Simulation summary

[PBEsol+D3] tetragonal Al3PSb2 in I-4m2, under an applied pressure of 3 GPa: V/N = 24.9 Å3/atom
[DFT-PBEsol] hexagonal Mg3Sc3Cu2 in P-62m: V/N = 19.6 Å3/atom
[SevenNet-l3i5 (machine-learned potential)] tetragonal NiPtAl2 in P4/mmm, [001] axis strained uniaxially by -1.6% (remark: doubtful: it relaxed to a cell whose proportions differ from the given one's by over 8%): V/N = 13.5 Å3/atom
[r2SCAN+rVV10] trigonal Hf2CoCuGe2 in P3m1: V/N = 15.5 Å3/atom